PBEsol predicts that PtPdTe2Se2 (Pm) (+1.2% uniaxial strain along [010]) has a lattice parameter a of 4.883 angstrom, a unit-cell edge length b of 3.956 angstrom, a unit cell dimension c of 6.745 angstrom, a crystallographic density D_x of 9.110 g/cm³, a mean distance to the closest neighbouring atom of 2.590 angstrom and a shortest bond length from Pd to its first coordination sphere of 2.574 angstrom.

PBE predicts that TiNi2Au (Fm-3m) (remark: without LO-TO splitting) has a maximum zone-center phonon frequency (no LO-TO splitting) of 218 1/cm.

PBEsol gives Au3Cd2 (P-3m1) a ΔE_f of -0.09 eV per atom.

r2SCAN+rVV10 predicts that InGaAlN3 (Cm) has a hole effective mass (harmonic mean over directions) of 0.538 mₑ.

PBEsol predicts that NbCoSn (F-43m) (+1.5% biaxial strain in the (001) plane) has a crystallographic density D_x of 8.609 g/cm³, a mean distance to the closest neighbouring atom of 2.569 angstrom, a shortest bond length from Co to its first coordination sphere of 2.569 angstrom, a maximum distance from Co to its first-shell neighbors of 2.569 angstrom and a strain along the (001) plane normal of -0.895 %. When unstrained NbCoSn (half-Heusler, F-43m) is measured, the density is 8.51 g/cm³ (polycrystal, 99.86% dense, spark plasma sintered, Archimedes).

LDA predicts that ordered Sn0.5Si0.5Sb (R3m) (remark: doubtful: differences from other cells or methods may come from unequal k-meshes, smearings or other settings) has a lowest zone-center optical phonon frequency (negative if imaginary) of 36.94 1/cm.

PBEsol predicts that baddeleyite-type NbNO (P21/c) (-1.5% biaxial strain in the (001) plane) has a strain energy per atom of 8.217 meV atom⁻¹ and an average in-plane stress (tensile positive) of -8.120 GPa.

r2SCAN predicts that ScCu2InO4 (C2/m) (+3.6% biaxial strain in the (100) plane) has a computed energy gap of 1.45 eV.